Simulation summary

Within r2SCAN, Cd3S4Zn (space group P-43m) is found to have a frequency of the strongest IR mode of 237 cm⁻¹, an IIR of the strongest band of 2146 km/mol, a total intensity of the IR-active modes of 2250 km/mol and an ωLO,max of 307 cm⁻¹.